First-principles data

At the GGA-PBE level, InTaO3 [R32] shows a crystallographic density Dx of 7.479 g/cm3, an average nearest-neighbor distance of 2.109 angstrom, a lattice constant a of 6.032 angstrom, a c-axis lattice parameter of 14.53 angstrom and a ⟨d⟩ from the Ta site to its 6 NNs of 2.025 angstrom. According to AM05, LuVCd [I4mm] (cell parameters taken from ScVCd) has an average DOS within approximately ±0.2 eV of the Fermi level of 0.672 states/eV per atom and a mean Fermi speed of 3.426 10⁵ m/s.